Calculated properties

LDA gives a (101) surface slab of Ti2Ni (approximately 14 Å thick, {310} in cubic notation, with scandium replacing the outermost titanium) a density of states N(E) averaged over approximately E_F ± 0.2 eV of 0.936 states/eV per atom. r²SCAN+D3(BJ)-ATM predicts that a BaCaCuO3(1 0 0) slab (space group C2/m, No. 12) (6.2 Å slab) has a density of states N(E) averaged over approximately E_F ± 0.2 eV of 0.110 states/eV per atom. SOGGA gives the (001) surface of NbRhNi2 (space group Pmmn) (9.2 Å film) a density of states N(E) averaged over approximately E_F ± 0.2 eV of 0.814 states/eV per atom. r²SCAN gives a (110) surface slab of PdNiCu4 (thickness ≈ 9 Å, Au substituted for the outermost Cu) a density of states N(E) averaged over approximately E_F ± 0.2 eV of 0.472 states/eV per atom. r²SCAN+SOC gives a La2BiTe(0 0 1) slab (space group I4_1/amd, No. 141) (9.7 Å slab) (remark: doubtful) a density of states N(E) averaged over approximately E_F ± 0.2 eV of 0.426 states/eV per atom. r²SCAN gives a Zr2Ti2CrN5(1 1 0) slab (space group I4mm, No. 107) (6.6 Å slab) (remark: not the ground state) a density of states N(E) averaged over approximately E_F ± 0.2 eV of 0.297 states/eV per atom, a spin polarization around the Fermi energy of -1.09 % and a largest local magnetic moment (spin contribution) of 2.899 Bohr magnetons. optB86b-vdW+U gives NdAlH6 (space group R-3m, No. 166) a density of states N(E) averaged over approximately E_F ± 0.2 eV of 0.730 states/eV per atom, a spin polarization around the Fermi energy of 91.89 % and a largest local magnetic moment (spin contribution) of 2.868 Bohr magnetons. r²SCAN gives a ScZr8(0 0 1) slab (space group I4/mmm, No. 139) (4.4 Å slab) (remark: doubtful) a density of states N(E) averaged over approximately E_F ± 0.2 eV of 1.304 states/eV per atom. TM gives Ir2Rh3 (space group P2_1/m, No. 11) a density of states N(E) averaged over approximately E_F ± 0.2 eV of 1.135 states/eV per atom. GGA-PBEsol predicts that a Li4IrO5(1 1 0) slab (space group I4/m, No. 87) (9.4 Å slab) has a density of states N(E) averaged over approximately E_F ± 0.2 eV of 0.574 states/eV per atom. MS-PBEl gives Hf2Te3 (space group R-3, No. 148) a density of states N(E) averaged over approximately E_F ± 0.2 eV of 0.423 states/eV per atom. HSE gives a BaSrRhGe(11-20) slab (space group R3m, No. 160) (6.5 Å slab) a density of states N(E) averaged over approximately E_F ± 0.2 eV of 0.606 states/eV per atom. r²SCAN+rVV10 predicts that a FeCoPtNi(1 0 0) slab (space group I-4m2, No. 119) (7.3 Å slab) has a density of states N(E) averaged over approximately E_F ± 0.2 eV of 0.785 states/eV per atom, a spin polarization around the Fermi energy of -65.13 % and a largest local magnetic moment (spin contribution) of 3.288 Bohr magnetons. BEEF-vdW gives Co2PtNi4 (space group Imm2, No. 44) a density of states N(E) averaged over approximately E_F ± 0.2 eV of 1.157 states/eV per atom, a spin polarization around the Fermi energy of -72.62 % and a largest local magnetic moment (spin contribution) of 1.764 Bohr magnetons. GAM predicts that an AgCu2Al(1 1 0) slab (space group P4mm, No. 99) (6.5 Å slab) (remark: doubtful: the k-mesh, or the interpolation on it, may be too coarse) has a density of states N(E) averaged over approximately E_F ± 0.2 eV of 0.314 states/eV per atom. WC predicts that MoNi2Al (space group P4/mmm, No. 123) has a density of states N(E) averaged over approximately E_F ± 0.2 eV of 0.812 states/eV per atom and an average Fermi velocity of 3.818 10⁵ m/s. GGA-PBEsol predicts that a (100) surface slab of Zr4N5 (thickness ≈ 11 Å, P substituted for the outermost N) has a density of states N(E) averaged over approximately E_F ± 0.2 eV of 0.164 states/eV per atom. r²SCAN gives SrMg2SnSi (space group I4mm) a density of states N(E) averaged over approximately E_F ± 0.2 eV of 0.278 states/eV per atom. GGA-PBEsol gives a Zr8N2O(0 1 0) slab (space group C2/m, No. 12) (3.8 Å slab) a density of states N(E) averaged over approximately E_F ± 0.2 eV of 1.027 states/eV per atom. MS1 predicts that YNb2Ru3 (space group P4/mmm, No. 123) has a density of states N(E) averaged over approximately E_F ± 0.2 eV of 0.800 states/eV per atom. HSE03 gives a NbV2C2(11-20) slab (space group R-3m, No. 166) (10.5 Å slab) a density of states N(E) averaged over approximately E_F ± 0.2 eV of 0.450 states/eV per atom. r²SCAN+rVV10 gives NaBa2RuO6 (space group Fm-3m, No. 225) a density of states N(E) averaged over approximately E_F ± 0.2 eV of 0.455 states/eV per atom, a spin polarization around the Fermi energy of 94.00 % and a largest local magnetic moment (spin contribution) of 0.608 Bohr magnetons. rev-vdW-DF2 predicts that a WRh3(0 0 1) slab (space group Pmmn, No. 59) (14.2 Å slab) has a density of states N(E) averaged over approximately E_F ± 0.2 eV of 0.991 states/eV per atom. LDA gives a MgZrCo2(1 1 0) slab (space group Fm-3m, No. 225) (8.6 Å slab) a density of states N(E) averaged over approximately E_F ± 0.2 eV of 0.737 states/eV per atom.